First-principles data

[r2SCAN meta-GGA] MgCu5Au7 [Imm2]: enthalpy of formation = -0.11 eV atom⁻¹
[r2SCAN+rVV10] In2TaF8 [P-1]: enthalpy of formation = -2.90 eV atom⁻¹
[r2SCAN meta-GGA] La2MgIr3As4 [P-4m2]: enthalpy of formation = -0.93 eV atom⁻¹
[r2SCAN+rVV10] CrVSe4 [P2/m]: enthalpy of formation = -0.74 eV atom⁻¹